Calculated properties

Calculations on perovskite potassium trifluoronickelate (space group Pm-3m) with r²SCAN+U yield a highest phonon frequency of 542 cm-1, a highest longitudinal phonon frequency at gamma of 525 cm-1, a mean phonon frequency of 236 cm-1, a Debye temperature of the mean phonon frequency of 453 K, a widest phonon gap of 29 cm-1 and a zero point energy of 43.9 meV/atom. In the lab, it shows a Debye temperature of 478 K (cubic perovskite, 298 K, from elastic constants, from Hill-average sound velocities, ultrasonic pulse).
With r²SCAN+U, we obtain for rhombohedral Sr6ScCr(BO3)6 (space group R-3) a highest phonon frequency of 1356 cm-1, a highest longitudinal phonon frequency at gamma of 1340 cm-1, a mean phonon frequency of 482 cm-1, a Debye temperature of the mean phonon frequency of 924 K, a widest phonon gap of 251 cm-1 and a zero point energy of 89.6 meV/atom.
With r²SCAN, we obtain for gamma-calcium orthosilicate a highest phonon frequency of 1014 cm-1, a highest longitudinal phonon frequency at gamma of 1014 cm-1, a mean phonon frequency of 415 cm-1, a Debye temperature of the mean phonon frequency of 796 K, a widest phonon gap of 233 cm-1 and a zero point energy of 77.2 meV/atom.
With r²SCAN+U+rVV10, we obtain for cubic caesium hexachloromolybdate(IV) (Cs2MoCl6) (space group Fm-3m) a highest phonon frequency of 348 cm-1, a highest longitudinal phonon frequency at gamma of 345 cm-1, a mean phonon frequency of 144 cm-1, a Debye temperature of the mean phonon frequency of 276 K, a widest phonon gap of 40 cm-1 and a zero point energy of 26.7 meV/atom.
Calculations on 2H-copper aluminum dioxide (space group P6_3/mmc) with r²SCAN yield a highest phonon frequency of 881 cm-1, a highest longitudinal phonon frequency at gamma of 881 cm-1, a mean phonon frequency of 420 cm-1, a Debye temperature of the mean phonon frequency of 806 K, a widest phonon gap of 0 cm-1 and a zero point energy of 78.1 meV/atom.
With r²SCAN+rVV10, we obtain for tetragonal MgSnSb2 (space group I-42d) a highest phonon frequency of 266 cm-1, a highest longitudinal phonon frequency at gamma of 266 cm-1, a mean phonon frequency of 143 cm-1, a Debye temperature of the mean phonon frequency of 274 K, a widest phonon gap of 59 cm-1 and a zero point energy of 26.6 meV/atom.
With r²SCAN, we obtain for trigonal CaHfWO6 (space group P-31c) a highest phonon frequency of 798 cm-1, a mean phonon frequency of 365 cm-1, a Debye temperature of the mean phonon frequency of 699 K, a widest phonon gap of 51 cm-1, a zero point energy of 67.8 meV/atom and an isochoric specific heat at 298 K of 0.339 J/(g K).
With r²SCAN, we obtain for NaMnAs (space group P4/nmm) a highest phonon frequency of 255 cm-1, a highest longitudinal phonon frequency at gamma of 253 cm-1, a mean phonon frequency of 156 cm-1, a Debye temperature of the mean phonon frequency of 300 K, a widest phonon gap of 0 cm-1 and a zero point energy of 29.1 meV/atom.
Calculations on orthorhombic ordered Sr0.25Ca0.75S (space group Cmmm) with r²SCAN yield a highest phonon frequency of 336 cm-1, a highest longitudinal phonon frequency at gamma of 336 cm-1, a mean phonon frequency of 189 cm-1, a Debye temperature of the mean phonon frequency of 363 K, a widest phonon gap of 0 cm-1 and a zero point energy of 35.2 meV/atom.
With r²SCAN, we obtain for trigonal Ca10(PO4)6Se (space group P-3) a highest phonon frequency of 1140 cm-1, a highest longitudinal phonon frequency at gamma of 1140 cm-1, a mean phonon frequency of 436 cm-1, a Debye temperature of the mean phonon frequency of 837 K, a widest phonon gap of 333 cm-1 and a zero point energy of 81.1 meV/atom.
Calculations on rhombohedral SrCr2SnO6 (space group R3) with r²SCAN+U yield a highest phonon frequency of 720 cm-1, a highest longitudinal phonon frequency at gamma of 718 cm-1, a mean phonon frequency of 367 cm-1, a Debye temperature of the mean phonon frequency of 705 K, a widest phonon gap of 34 cm-1 and a zero point energy of 68.3 meV/atom.
With r²SCAN, we obtain for cubic trimagnesium diphosphide a highest phonon frequency of 411 cm-1, a highest longitudinal phonon frequency at gamma of 411 cm-1, a mean phonon frequency of 245 cm-1, a Debye temperature of the mean phonon frequency of 469 K, a widest phonon gap of 0 cm-1 and a zero point energy of 45.5 meV/atom.